Simulation summary

Within r²SCAN+U+rVV10, Cl4 Fe2 O1 in #15 is found to have a computed min. direct gap of 2.30 eV.

Within DFT (PBE), K2 O4 Si1 Zn1 in #7 is found to have a computed min. direct gap of 3.55 eV.

Cu6 Nb1 Se8 V1 in #111 was studied in HSE06 hybrid DFT, where its computed min. direct gap equals 2.10 eV.

Within HSE06 hybrid DFT, Ag1 Cl6 Cs2 Rh1 in #225 is found to have a computed min. direct gap of 2.28 eV.

Within HSE06 hybrid DFT, BaAl2TiO6 in C2/m is found to have a computed min. direct gap of 4.98 eV.

Within r²SCAN+D4, Br3 C1 N1 in #62 is found to have a computed min. direct gap of 3.77 eV.

La2SeS2 in Pnma was studied in HSE06 hybrid DFT, where its computed min. direct gap equals 1.47 eV and its volumetric mass density equals 5.39 g/cm3.

Within HSE06 hybrid DFT, Ac1 P1 S4 Th2 in #140 is found to have a computed min. direct gap of 0.68 eV and a computed band-gap energy (incl. SOC) of 0.67 eV.

Within HSE06 hybrid DFT, Na3SbO4 in P2/c is found to have a computed min. direct gap of 4.15 eV.

I1 Ir1 Te1 in #156 was studied in HSE06 hybrid DFT, where its computed min. direct gap equals 1.75 eV.

Lu1 N3 Ta1 in #55 was studied in HSE06 hybrid DFT, where its computed min. direct gap equals 2.39 eV.

Sn1 Te3 Tl4 in #166 was studied in HSE06 hybrid DFT, where its computed min. direct gap equals 0.58 eV.

O8 Pt3 V1 in #10 was studied in r2SCAN meta-GGA, where its computed min. direct gap equals 0.69 eV.

Ca2 Li1 N3 V1 in #12 was studied in HSE06 hybrid DFT, where its computed min. direct gap equals 1.82 eV.

Within HSE06 hybrid DFT, Cd2 Cs1 La1 S4 in #166 is found to have a computed min. direct gap of 2.85 eV.

Within HSE06 hybrid DFT, As1 Cs1 O6 Te1 in #182 is found to have a computed min. direct gap of 5.08 eV.

Within HSEsol, Sr2ZnO2Cl2 in I4/mmm is found to have a computed min. direct gap of 5.03 eV, a volumetric mass density of 4.67 g/cm3 and an E_compound − E_competing phases of 10 meV per atom.

Cs2CdI4 in C2221 was studied in HSE06 hybrid DFT, where its computed min. direct gap equals 4.08 eV.

Co1 Cs1 O2 in #19 was studied in PBE+U, where its computed min. direct gap equals 1.44 eV.

Within HSE06 hybrid DFT, Na1 P1 Sn1 in #186 is found to have a computed min. direct gap of 1.73 eV.

Within HSE06 hybrid DFT, Bi2 Cl3 Cu1 S2 in #12 is found to have a computed min. direct gap of 1.60 eV.

Within HSE06 hybrid DFT, Cs2 Mn1 O2 in #139 is found to have a computed min. direct gap of 2.11 eV and a volumetric mass density of 4.19 g/cm3.

Within HSE06 hybrid DFT, B3 Dy1 O6 in #14 (remark: 4f levels left out) is found to have a computed min. direct gap of 6.66 eV.

Within r²SCANh, Cu1 Li5 O3 in #71 is found to have a computed min. direct gap of 3.87 eV, a volumetric mass density of 2.89 g/cm3 and an E_compound − E_competing phases of 84 meV per atom.

Within HSE06 hybrid DFT, Na1 Rb1 Te4 Y2 in #166 is found to have a computed min. direct gap of 3.00 eV.

Within r²SCAN+D4, As1 F3 O1 in #160 is found to have a computed min. direct gap of 3.75 eV.

Within HSE06 hybrid DFT, In2HfCl6 in Fm-3m is found to have a computed min. direct gap of 4.27 eV.

Rb5I4Br in P-6m2 was studied in HSE06 hybrid DFT, where its computed min. direct gap equals 4.87 eV.

Hf3 S4 Se2 in #12 was studied in HSE06 hybrid DFT, where its computed min. direct gap equals 1.81 eV.

Within HSE06 hybrid DFT, KAlTe2 in I4/mcm is found to have a computed min. direct gap of 2.55 eV.

Cd2 Lu1 Nb1 O6 in #146 was studied in r²SCANh, where its computed min. direct gap equals 3.89 eV and its volumetric mass density equals 7.48 g/cm3.

Within HSE06 hybrid DFT, Rb1 Sc1 Te2 in #166 is found to have a computed min. direct gap of 2.28 eV.